Computed values

We ran HSE03 on 4H-carborundum (P6$_3$mc, #186) (+2% axial strain in the [11$\bar{2}$0] direction) and found that its theoretical smallest direct gap is 4.140 eV. Measurements on unstrained SiC (cubic, F-43m) find a smallest direct gap of 6.0 eV (300 K).